1. trigonal SbGa3P4 [P3m1]: DFT-r2SCAN crystal density 4.163 g/cm^3, mean nearest-neighbour distance 2.390 Å, unit cell dimension a 3.854 Å, c lattice constant 14.10 Å, average distance from the Sb site to its 4 nearest neighbors 2.766 Å
2. tetragonal V4Mo3 [I4/mmm]: DFT-PBEsol DOS near E_F (about ±0.2 eV) 0.927 states/eV per atom
3. hexagonal Mg4IrPtAl2 [P-6m2], +2% biaxial strain in the (0001) plane, other dimensions held: SCAN+rVV10 (remark: doubtful) strain-induced change in total energy 12.41 meV atom⁻¹
4. rhombohedral CoRh3Sb4S4 [R3], on the lattice of CoRh3As4S4: DFT-r2SCAN harmonic mean of the directional hole effective masses 0.380 m_e